At the r²SCAN+U level, KPbCeCl6 (space group P-31c) shows a formation energy from the elements of -2.14 eV per atom.
At the DFT-r2SCAN level, SrScSn (space group P4/nmm) shows a solar absorptance of an opaque sample of 59 %, a fraction of daylight transmitted by a 10-nm-thick film of 31 %, a bandwidth of hyperbolic dispersion of 0.00 eV and an interband ε2 averaged over 800–2500 nm of 9.2.
At the DFT-r2SCAN level, CoGeS (space group P21) shows a B0 of 138 GPa.
According to DFT-r2SCAN, D019 Mg3Sn has an abs. cross section per particle volume (small sphere in water, 400–700 nm) of 7.4 μm²/μm³ and an abs. cross section per particle volume (small sphere in water, 700–1350 nm) of 2.6 μm²/μm³.
According to DFT-r2SCAN, LaRuIrP2 (space group I-4m2) (remark: metallic, and in good metals electrons carry most of the heat) has a Pugh's ratio B/G of 2.89, a longitudinal elastic wave velocity (vl) of 4.67 km/s, a vt of 2.27 km/s, a vm of 2.55 km/s, a TD of 290 K and an amorphous limit of the lattice thermal conductivity of 0.75 W/m-K.
According to DFT-r2SCAN, MgZrAuIn (space group Pmmm) has an abs. cross section per particle volume (small sphere in water, 400–700 nm) of 16 μm²/μm³ and an abs. cross section per particle volume (small sphere in water, 700–1350 nm) of 7.8 μm²/μm³.
According to DFT-r2SCAN, SmCo2B2 (space group I4/mmm) has a CIE L* of 75, a colour parameter a* of 0.00, a color parameter b* of 9 and a CIELAB chroma C* of 9.
At the r²SCAN+rVV10 level, C8H7KS2 (space group P21/c) shows a K 3p electron count per atom (filled states) of 6.0, an occupied K 3p band center relative to the valence band maximum of -12.91 eV, a C 2p electron count per atom (filled states) of 3.1, a H 1s electron count per atom (filled states) of 0.7, an occupied H 1s band center relative to the valence band maximum of -5.74 eV and a S 3p electron count per atom (filled states) of 4.5.
At the r²SCAN+U level, Rb2KNpF8 (space group I-4m2) shows a Bader partial charge averaged over Rb sites of 0.92 e, a Bader partial charge averaged over K sites of 0.91 e, a Bader partial charge averaged over Np sites of 3.08 e and a Bader partial charge averaged over F sites of -0.73 e.
According to r²SCAN+U, RbSrNpBr6 (space group P-31c) has a formation energy from the elements of -2.12 eV per atom.
At the r²SCAN+rVV10 level, C13H8Br2O (space group Ccc2) shows a hole eff. mass (b direction) of 5.0 m_e, a mh* along a of 31 m_e and a c-axis hole effective mass of 39 m_e.
At the DFT-r2SCAN level, Zr8FeRh3 (space group C222) shows a magnetic moment of 0.19 Bohr magnetons per atom.